[rev-vdW-DF2//r²SCAN+rVV10] amorphous SiO₂ surface with an OH density of 4.1 nm⁻², MoO2Cl2 adsorbed on a full inhibitor layer of trimethoxy(propyl)silane (bound by Si(nPr)(OMe)3 + H* → SiC5H13O2* + CH4O; 2.8 per nm²), A = 1.45 nm² per cell (remark: not checked against measurements; one patch of a glass that a learned potential made; the slab has a lower form): ΔE_ads for the molecularly adsorbed state (negative = stable) = -0.34 eV